BN (F-43m), S on N's site next to a vacancy of N, charge +1, spin 1/2, about Cs symmetry, nucleus: S with 4 B at 1.79 to 1.87 Å, part of the defect, 2.95 Å from the atom with the most spin
functional: DD-PBE0 on HSE06 geometries
remark: a lower, rearranged state exists; the isotropic part lacks core polarization
A_iso(³³S): 8.86 MHz
dipolar part T of the ³³S hyperfine tensor (A∥ = A_iso + 2T): 2.11 MHz

diamond (C), defect pair of a S substitutional and a S substitutional, charge -1, spin 1/2, about Cs symmetry, nucleus: S with 5 C at 1.79 to 1.92 Å and 1 S at 2.35 Å, part of the defect, 2.35 Å from the atom with the most spin
functional: DD-PBE0 on HSE06 geometries
remark: the isotropic part lacks core polarization
A_iso(³³S): 97.5 MHz
dipolar part T of the ³³S hyperfine tensor (A∥ = A_iso + 2T): 3.13 MHz